{"formula": "m-ZrO2", "case": "chlorine atom occupying an oxygen lattice site next to a scandium atom occupying a zirconium lattice site, charge -1, spin 1/2, on the O site with 3 Zr at a mean 2.09 Å, about C1 symmetry, nucleus: Zr with 7 O at 2.03 to 2.30 Å, 4.0 Å from the atom with the most spin", "xc": "r2SCAN on HSE06 geometries", "remark": "hardly checked against measurements for such a metal; the orbital term is left out, and may be large; the isotropic part lacks core polarization; in a test radical the isotropic part was over 25% off the all-electron value", "axial ⁹¹Zr hyperfine coupling b (A∥ = a + 2b) [MHz]": 0.92}